Fe2MnTlBr8 (space group Cm); r2SCAN+U+rVV10 shifted to the HSE06 gap; n_∞: 2.03; electronic dielectric constant: 4.12; refractive index at a wavelength of 589 nm: 2.13; Δn(λ → ∞): 0.068; birefringence at 589 nm: 0.063; optical absorption edge at 1 μm⁻¹ (direct transitions only): 1.89 eV
ScZr3C2Te2 (space group P3m1); DFT (r2SCAN); CIELAB lightness L*: 68; a* (CIELAB colour): 3; CIELAB b*: 2; CIELAB chroma C*: 3